First-principles data

* Ba2TaAs3 (Cmcm), (100) surface, 12.8 Å film: r2SCAN (remark: doubtful) density of states within about 0.2 eV of the Fermi energy 0.305 states/eV per atom
* Sc2Pd2Sn (R-3m), (0001) surface, 9.8 Å film: rMS-RPBEl density of states within about 0.2 eV of the Fermi energy 0.739 states/eV per atom
* Rh4Zn3Sb (I4/mmm), (100) surface, 10.8 Å film: PBEsol density of states within about 0.2 eV of the Fermi energy 0.461 states/eV per atom
* TiV2Ru (F-43m), (110) surface, 6.4 Å film: LDA density of states within about 0.2 eV of the Fermi energy 1.466 states/eV per atom
* Ni4ZnO5 (Immm): PBEsol (remark: not the ground state) density of states within about 0.2 eV of the Fermi energy 0.576 states/eV per atom, spin polarization near the Fermi level -17.44 %, maximum spin magnetic moment on a single atom 1.391 Bohr magnetons
* Pt2NiGe4 (R-3m): SOGGA density of states within about 0.2 eV of the Fermi energy 0.374 states/eV per atom
* Ba3LaO4 (Pmn21), (110) surface, 11.5 Å film: optPBE-vdW density of states within about 0.2 eV of the Fermi energy 0.395 states/eV per atom
* Sc4ZrPd5 (P4/mmm): PBEsol density of states within about 0.2 eV of the Fermi energy 0.768 states/eV per atom
* Zr2Sn (P63/mmc), (11-20) surface, 10.0 Å film: HSE06 (remark: doubtful) density of states within about 0.2 eV of the Fermi energy 0.483 states/eV per atom
* Si5CGe4 (Cm), (010) surface, 5.6 Å film: LDA density of states within about 0.2 eV of the Fermi energy 0.226 states/eV per atom
* Li2CdGe (Fm-3m), (110) surface, 4.5 Å film: PBEsol density of states within about 0.2 eV of the Fermi energy 0.303 states/eV per atom
* Ca4LaSe5 (I4/mmm): HISS density of states within about 0.2 eV of the Fermi energy 0.130 states/eV per atom
* HfTaAg (P4/nmm): r²SCAN+D3(BJ) density of states within about 0.2 eV of the Fermi energy 0.790 states/eV per atom
* NiZn2Al6 (P-62m), (10-10) surface, 17.9 Å film: r²SCAN+rVV10 (remark: doubtful: the k-mesh, or the interpolation on it, may be too coarse) density of states within about 0.2 eV of the Fermi energy 0.285 states/eV per atom
* La2Ir, (10-10)-oriented film, about 11 Å thick, with Ce for the outermost La: PBEsol+SOC density of states within about 0.2 eV of the Fermi energy 2.674 states/eV per atom, maximum spin magnetic moment on a single atom 0.788 Bohr magnetons, magnitude of the largest atomic orbital magnetic moment 1.032 Bohr magnetons
* Ti4RhAg (P4/mmm): r2SCAN density of states within about 0.2 eV of the Fermi energy 0.549 states/eV per atom
* Mg3RhCu2 (P4/mmm), (110) surface, 4.4 Å film: v2-sregTM density of states within about 0.2 eV of the Fermi energy 0.594 states/eV per atom
* Fe3Ga2 (R-3m), (11-20) surface, 6.1 Å film: HSE06 (remark: doubtful: the cells may be in different spin or electronic states, so their differences needn't come from the stated change) density of states within about 0.2 eV of the Fermi energy 0.248 states/eV per atom, spin polarization near the Fermi level 13.79 %, maximum spin magnetic moment on a single atom 3.087 Bohr magnetons
* Ca2Mg6Y (P6/mmm), (10-10) surface, 7.9 Å film: r2SCAN (remark: doubtful) density of states within about 0.2 eV of the Fermi energy 1.010 states/eV per atom
* hafnium diantimonide (I4/mcm), (101) surface, 9.0 Å film: r2SCAN density of states within about 0.2 eV of the Fermi energy 0.362 states/eV per atom
* HfZrBiSb (P-3m1), (11-20) surface, 10.3 Å film: HSE12s density of states within about 0.2 eV of the Fermi energy 0.525 states/eV per atom
* Ti2Pd3Ag (P4/mmm): r2SCAN density of states within about 0.2 eV of the Fermi energy 1.004 states/eV per atom
* vanadium(IV) oxide (Cmcm), (110) surface, 4.7 Å film: PBEsol+SOC density of states within about 0.2 eV of the Fermi energy 0.581 states/eV per atom, maximum spin magnetic moment on a single atom 1.597 Bohr magnetons, magnitude of the largest atomic orbital magnetic moment 0.052 Bohr magnetons
* BaAuIn3 (I4mm), (100) surface, 7.1 Å film: r²SCAN+D3(BJ) (remark: doubtful) density of states within about 0.2 eV of the Fermi energy 0.501 states/eV per atom
* Zr2Ir6B (Fm-3m), (111) surface, 4.6 Å film: HSE06 density of states within about 0.2 eV of the Fermi energy 0.288 states/eV per atom
* MgZrSb2 (P-3m1), (10-10) surface, 3.5 Å film: r2SCAN density of states within about 0.2 eV of the Fermi energy 0.447 states/eV per atom
* V2MoMn (Fm-3m): r2SCAN density of states within about 0.2 eV of the Fermi energy 0.612 states/eV per atom, average electron speed at the Fermi level 4.945 10⁵ m/s, Hill-averaged shear modulus G_H 102.1 GPa, E_Hill 268.8 GPa, C11 451.7 GPa, C12 139.2 GPa
* Ag3InSn2 (Cmcm), (010) surface, 12.8 Å film: PBEsol (remark: doubtful) density of states within about 0.2 eV of the Fermi energy 0.352 states/eV per atom
* gold (Fm-3m), (11-20) surface, 10.3 Å film: LDA density of states within about 0.2 eV of the Fermi energy 0.330 states/eV per atom
* Zr4InSiC2 (P-6m2): OFR2 density of states within about 0.2 eV of the Fermi energy 0.375 states/eV per atom
* Ni3Cu4 (C2/m): PBEsol density of states within about 0.2 eV of the Fermi energy 0.809 states/eV per atom
* dihafnium nitride (Pnnm), (001) surface, 9.6 Å film: r2SCAN density of states within about 0.2 eV of the Fermi energy 0.592 states/eV per atom